First-principles data

Q: What does N12 give for HfZrAg (I4mm)?
A: The ΔH$_{f}$ is -0.08 eV atom⁻¹.

Q: What does DFT (PBEsol) give for orthorhombic LaNiGaSi (Cmcm, #63)?
A: The ΔH$_{f}$ is -0.77 eV atom⁻¹.

Task: estimate the DFT (PBEsol) result for WC-type zirconium monotelluride.
Answer: ΔH$_{f}$ -1.00 eV atom⁻¹

Task: estimate the DFT (PBEsol) result for Sr2TaNbO7 (Amm2).
Answer: ΔH$_{f}$ -3.10 eV atom⁻¹

Task: estimate the OFR2 result for tetragonal Mg$_{3}$LiCu$_{2}$ (P4/mmm, #123).
Answer: ΔH$_{f}$ -0.06 eV atom⁻¹

Task: estimate the DFT-LDA result for monoclinic Y$_{2}$Sn$_{3}$Si$_{2}$ (C2/m, #12) (remark: doubtful: it includes the strain energy of another functional's geometry).
Answer: ΔH$_{f}$ -0.47 eV atom⁻¹

Task: estimate the MS0 result for TiOF2 (P4/mmm).
Answer: ΔH$_{f}$ -3.33 eV atom⁻¹

Q: What does TM give for cubic VGa$_{4}$ (Im$\bar{3}$m, #229) (remark: doubtful: it includes the strain energy of another functional's geometry)?
A: The ΔH$_{f}$ is -0.04 eV atom⁻¹.

Task: estimate the hybrid DFT (HSE06) result for tetragonal GePbC (I4$_{1}$md, #109).
Answer: ΔH$_{f}$ 1.04 eV atom⁻¹

Q: What does r2SCAN+D3(BJ) give for trigonal Ti$_{3}$S$_{2}$Se$_{2}$Te$_{2}$ (P3m1, #156)?
A: The ΔH$_{f}$ is -1.24 eV atom⁻¹.

Task: estimate the DFT-LDA result for B2 cobalt aluminide.
Answer: ΔH$_{f}$ -0.64 eV atom⁻¹
When CoAl (Pm-3m) is measured, the formation enthalpy is -108.4 kJ/mol (B2).

Q: What does DFT-LDA give for Sn2PtS4Se2 (C2/m) (remark: doubtful: it includes the strain energy of another functional's geometry)?
A: The ΔH$_{f}$ is -0.51 eV atom⁻¹.

Q: What does TM give for tetragonal Hf$_{3}$Ni (I4/mmm, #139) (remark: doubtful: it includes the strain energy of another functional's geometry)?
A: The ΔH$_{f}$ is 0.07 eV atom⁻¹.

Q: What does rSCAN give for tetragonal ordered CdS$_{0.5}$Se$_{0.5}$ (P4/mmm, #123)?
A: The ΔH$_{f}$ is -0.65 eV atom⁻¹.

Q: What does PET-OMat-S (machine-learned potential) give for orthorhombic ZnBe$_{4}$SeTe$_{4}$ (Imm2, #44)?
A: The ΔH$_{f}$ is -0.44 eV atom⁻¹.

Q: What does DFT (r2SCAN) give for tetragonal BaSrAu$_{2}$S$_{2}$H$_{2}$ (P4mm, #99)?
A: The ΔH$_{f}$ is -0.76 eV atom⁻¹.

Q: What does RPA@r2SCAN give for tetragonal perovskite barium titanate (remark: doubtful: it includes the strain energy of another functional's geometry)?
A: The ΔH$_{f}$ is -3.36 eV atom⁻¹.
When it is measured, the formation enthalpy is -1659.8 kJ/mol, or -3.4405 eV/atom (298 K).

Task: estimate the PET-MAD-S 1.6 (machine-learned potential) result for Sc3Ti3P2As3Sb (Cm).
Answer: ΔH$_{f}$ -1.23 eV atom⁻¹

Q: What does DFT (PBEsol) give for CaPb2Te3 (I4/mmm)?
A: The ΔH$_{f}$ is -0.79 eV atom⁻¹.

Task: estimate the PET-OMat-S (machine-learned potential) result for tetragonal ZrScTi$_{2}$V$_{2}$Ru$_{2}$ (P$\bar{4}$m2, #115).
Answer: ΔH$_{f}$ -0.23 eV atom⁻¹

Q: What does r2SCAN+rVV10 give for Cu8Ga (I4/mmm)?
A: The ΔH$_{f}$ is -0.05 eV atom⁻¹.

Task: estimate the SevenNet-0 (machine-learned potential) result for tetragonal Pt$_{4}$Zn$_{3}$Al (I4/mmm, #139).
Answer: ΔH$_{f}$ -0.67 eV atom⁻¹

Task: estimate the SCAN result for tetragonal La$_{4}$SnSiGe$_{4}$ (P4/m, #83) (remark: doubtful: it includes the strain energy of another functional's geometry).
Answer: ΔH$_{f}$ -0.80 eV atom⁻¹

Q: What does r2SCAN+rVV10 give for triclinic C$_{22}$H$_{12}$Te$_{4}$ (P$\bar{1}$, #2)?
A: The ΔH$_{f}$ is 0.15 eV atom⁻¹.

Q: What does DFT (r2SCAN) give for hexagonal CeNiGe (P6$_{3}$/mmc, #194)?
A: The ΔH$_{f}$ is -0.76 eV atom⁻¹.

Q: What does DFT (PBEsol) give for orthorhombic FeCo$_{10}$Ni (Pmm2, #25)?
A: The ΔH$_{f}$ is 0.01 eV atom⁻¹.

Q: What does MACE-MPA-0 (machine-learned potential) give for monoclinic Sr$_{2}$CuSb$_{2}$O$_{8}$ (C2/m, #12)?
A: The ΔH$_{f}$ is -1.82 eV atom⁻¹.

Task: estimate the DFT (r2SCAN) result for tetragonal Ba$_{2}$CuO$_{2}$Cl$_{2}$ (I4/mmm, #139).
Answer: ΔH$_{f}$ -2.36 eV atom⁻¹

Q: What does hybrid DFT (HSE06) give for tetragonal Ti$_{2}$PdRh$_{5}$ (I4/mmm, #139) (remark: doubtful: it includes the strain energy of another functional's geometry)?
A: The ΔH$_{f}$ is -0.76 eV atom⁻¹.

Task: estimate the DFT (r2SCAN) result for hexagonal Y$_{2}$PbC (P6$_{3}$/mmc, #194).
Answer: ΔH$_{f}$ -0.71 eV atom⁻¹

Task: estimate the SevenNet-l3i5 (machine-learned potential) result for cubic perovskite calcium titanate.
Answer: ΔH$_{f}$ -3.08 eV atom⁻¹
When CaTiO3 (Pnma) is measured, the formation enthalpy is -1660.6 kJ/mol (298 K).

Task: estimate the MACE-MPA-0 (machine-learned potential) result for Ba6Bi3O2 (I4/mmm).
Answer: ΔH$_{f}$ -1.55 eV atom⁻¹